According to kinetic Monte Carlo on the mean of r2SCAN and BEEF-vdW, oxygen adsorbed on Ru(0001) after dosing 2 L O$_2$ at 200 K has an O coverage of 0.43 ML. At the kinetic Monte Carlo on BEEF-vdW (VASP) level, oxygen adsorbed on Co(0001) after dosing 1.4 L O$_2$ at 350 K shows an O coverage of 0.27 ML.